Computed values

single free-standing layer of hexagonal BN, one impact of a neutral 15 eV Ar atom, θ = 0°, impact parameters 0.71 Å to the topmost B and 0.73 Å to the topmost N, T = 0 K, depth z positive into the slab from the highest host atom, z < 0 above it by r2SCAN molecular dynamics (remark: one trajectory, not a mean) → instantaneous penetration depth of the projectile at 95.3 fs -1.93 Å, instantaneous penetration depth of the projectile at 122.4 fs -2.58 Å
amorphous In-Ga oxide (In:Ga = 1:2), O atom (bonded to 2 In and 1 Ga; 3.01 Å from the defect) at an O vacancy (charge +2; the missing O was bonded to 2 In and 1 Ga; nearest metals In at 1.6 Å, Ga at 2.6 Å, In at 2.6 Å, Ga at 3.1 Å and Ga at 3.6 Å) by HSE06 on r2SCAN geometries (remark: such values missed their lab check; a learned potential made the glass; includes a lasting rearrangement of the glass) → ¹⁷O NMR quadrupolar coupling parameter C_Q 6.63 MHz
orthorhombic HfSi2 (space group Cmcm, No. 63), carbon–vacancy defect pair (C_i–Va_Hf) by PBEsol + defect scattering theory (remark: not checked against measurements) → direction-averaged residual resistivity per atomic percent in the dilute limit 74.8 μΩ cm per at.%
tetragonal Os2Al3 (space group I4/mmm, No. 139), unsupported 2.12-nm-thick nanosheet with (001) faces, made, slab of 15 atomic layers cleaved to leave Al 1.26 Å above the underlying Os plane on each face by DFT-r2SCAN → relaxed d_1,2 (top layer = 1) 1.161 Å, relaxed d_2,3 (top layer = 1) 1.558 Å, relaxed d_3,4 (top layer = 1) 1.488 Å